{"formula": "gaseous Fe(CO)4(NCMe)⁺", "case": "doublet, cation of: (acetonitrile)tetracarbonyliron", "xc": "ωB97X-D3(BJ)", "maximum Hirshfeld spin population on a single CO ligand": 0.02, "Hirshfeld spin population on the acetonitrile ligand": 0.02}
{"formula": "the reaction Rh(PF3)* → Rh* + PF3* on Rh(111)", "xc": "rev-vdW-DF2", "breaking Rh-P bond distance at the TS [Å]": 2.81, "ν‡ (magnitude of the imaginary frequency, fixed slab) [cm⁻¹]": 76, "total net Bader charge of the adsorbed species in the TS geometry [e]": 0.04, "ZPE difference between transition state and initial state [eV]": -0.01}
{"formula": "Mo in place of one N atom 2.1 Å below the TiN(100) surface", "xc": "RPBE on rescaled rev-vdW-DF2 geometries", "remark": "the same calculation in rev-vdW-DF2 missed its lab check on pure metals; metastable, as a structure with a displaced host atom lies over 1 eV lower", "substitution energy (Mo taken from solid Mo, N returned to gaseous NH3 minus 3/2 H2) [eV]": 9.38, "energy of segregation from the corresponding site 4.3 Å deep to this site (negative if favorable) [eV]": 0.36}
{"formula": "the gas-phase reaction TiCl2(OiPr)2 → TiCl2(OiPr) + OiPr", "xc": "a collision-limit estimate on r2SCAN-D4//PBE0-D3(BJ)", "remark": "not checked against measurements", "maximum possible log10 k∞ at 200 °C, k∞ in s⁻¹": -24.8, "maximum possible log10 k∞ at 300 °C, k∞ in s⁻¹": -16.9, "maximum possible log10 k∞ at 400 °C, k∞ in s⁻¹": -11.3}
{"formula": "SiH3* decomposition to SiH2* + H* on the Si termination of C49-TiSi2(021) in the a < c < b cell setting", "xc": "optB88-vdW//rev-vdW-DF2", "remark": "the same calculation in rev-vdW-DF2 missed its lab check", "intrinsic activation energy of the surface step, from the adsorbed reactant [eV]": 0.58}
{"formula": "L1₂-ordered AgPt3", "case": "r2SCAN-optimized geometry", "xc": "PBEsol + Boltzmann transport with a constant mean free path", "remark": "not checked against measurements", "transverse orbital magnetoresistance Δρ/ρ at Bλ = 100 T nm (averaged over three axes) [%]": 2.7, "transverse orbital magnetoresistance Δρ/ρ at Bλ = 1000 T nm (averaged over three axes) [%]": 55, "longitudinal orbital magnetoresistance Δρ/ρ at Bℓ = 100 T nm, averaged over three axes [%]": 1.2, "longitudinal orbital magnetoresistance Δρ/ρ at Bℓ = 1000 T nm, averaged over three axes [%]": 20}
{"formula": "W(NtBu)2(NMe2)2 adsorbed on bare Co(0001)", "case": "molecularly adsorbed at 0.68 per nm²", "xc": "r2SCAN+rVV10", "remark": "the program warned about an electronic state", "min. d(N–Co), adsorbate N to surface Co [Å]": 2.01, "largest Δd(W-N) on adsorption [Å]": 0.086, "largest Δd(C-N) on adsorption [Å]": 0.043, "largest Δd(C-H) on adsorption [Å]": 0.014}
{"formula": "3C-SiC", "case": "substitutional palladium impurity at the carbon site", "xc": "r2SCAN with HSE06 band edges", "E_ZPL (hole capture, initial charge +1) [eV]": 1.75, "Franck–Condon shift for hole capture at charge +1 [eV]": 0.59, "mean phonon energy Eph for capture of a hole by the +1 charge state [meV]": 57, "classical barrier for nonradiative hole capture in charge state +1 [eV]": 0.58, "FWHM at 300 K of the luminescence from hole capture by a centre of charge +1 [eV]": 0.48}
{"formula": "magnesium- and tantalum-doped TiO2 anatase (1 Mg and 2 Ta in place of titanium in 16 formula units)", "case": "most stable ordering identified (P-4m2), optimized at zero stress, undistorted anatase axes labeled so that a ≤ b", "xc": "DFT (PBEsol)", "remark": "not checked against measurements", "a [Å]": 3.789, "lattice constant b [Å]": 3.789, "lattice constant c [Å]": 9.664, "cell volume per formula unit [Å^3]": 34.68}
{"formula": "SiHF2(ads) → SiHF(ads) + F(ads) on Si-terminated Mo3Si(110)", "xc": "r2SCAN+rVV10//rev-vdW-DF2", "remark": "the same calculation in rev-vdW-DF2 missed its lab check", "intrinsic activation energy of the surface step, from the adsorbed reactant [eV]": 0.48}
{"formula": "(0001)-oriented α-Al2O3 with a bare surface", "case": "band of the C-H stretch of CH3 bonded to Si (one mode per cell) at the reacting site after the step SiMe3(NMe2) → SiMe3* + NMe2*, cell area 1.4 nm²", "xc": "DFT (PBEsol)", "remark": "not checked against measurements; the product may have lower forms; rough, from few k-points", "in-plane IR intensity per cell (x + y) [km/mol]": 1.8}
{"formula": "gaseous Cu(OH)(Me-amd)⁺", "case": "cation of: (N,N'-dimethylacetamidinato)(hydroxo)copper", "xc": "ωB97M-V//ωB97X-D3(BJ)", "remark": "a ground state's spin is unsure", "2S+1 (ground state)": 3}
{"formula": "alpha-quartz SiO2", "sg": "P3221", "case": "complex formed by a substitutional carbon impurity at the oxygen site and an interstitial copper atom, C1-symmetric defect with net charge -1", "xc": "PBEsol at r2SCAN's lattice", "average distance between the defect C atom and 3 neighboring Si atoms [Å]": 1.752}
{"formula": "AsH3 on pristine rutile-type TiO2(110)", "case": "molecularly adsorbed at 0.87 per nm²", "xc": "rev-vdW-DF2//r2SCAN+rVV10", "remark": "not checked against measurements; depends on the slab's thickness", "adsorbate binding energy Eb (more negative = stronger binding) [eV]": -0.58}
{"formula": "hafnium-doped β-Ga2O3 (C2/m) at a doping level of 6.3×10²⁰ cm⁻³ (1.67% of the gallium sites)", "case": "dopants: neutral and periodic, site neighbors: 6 O, lattice: undoped r2SCAN, SOC: off", "xc": "TASK on r2SCAN geometries", "remark": "not checked against measurements", "root-mean-square matrix element for electron scattering by dopants, multiplied by the cell volume, at wavevector transfer 0.56 Å⁻¹ and 0.92 eV from the band edge [eV Å³]": 12}
{"formula": "a-InGaZnO (In:Ga:Zn = 3:1:2)", "case": "H atom (neighbours In at 1.86 Å (which has 4 O), In at 2.01 Å (5 O); nearest O at 2.75 and 2.77 Å) at an O vacancy holding two H (charge +1; as two H on metals; the missing O was bonded to 2 In, 1 Ga and 1 Zn; nearest metals In at 2.1 Å, In at 2.1 Å, Ga at 2.3 Å, Zn at 2.8 Å and Ga at 3.3 Å)", "xc": "LAK on r2SCAN geometries", "remark": "a learned potential made the glass; this form is never the stable one in HSE06", "¹H isotropic hyperfine coupling constant [MHz]": 2, "smallest-magnitude principal value of the ¹H hyperfine tensor [MHz]": 0.1, "intermediate-magnitude principal value of the ¹H hyperfine tensor [MHz]": 0.6, "principal ¹H hyperfine coupling constant of greatest magnitude [MHz]": 5.4}